DFT results

ZrSi₃C₂Ge₂ (space group R3m, #160); PET-OMAD-S (machine-learned potential); volume: 14.9 Å³ per atom